First-principles data

r²SCAN gives Bi3SnIn12 (P4/mmm) (remark: doubtful: it relaxed to a cell whose proportions differ from the given one's by over 8%) a density of states within about 0.4 eV of the Fermi level of 0.411 states/eV per atom.
r²SCAN gives a neutral Pt vacancy in Ga2InPtLa (P4/nmm) (simulation box of 30 atoms) a density of states within about 0.4 eV of the Fermi level of 0.404 states/eV per atom.